{"formula": "SrNi2Rh", "sg": "R3m", "xc": "r²SCAN", "Sr 4d partial density of states at the Fermi level per eV per Sr atom": 0.12, "Ni 3d partial density of states at the Fermi level per eV per Ni atom": 1.09, "Rh 4d partial density of states at the Fermi level per eV per Rh atom": 0.87}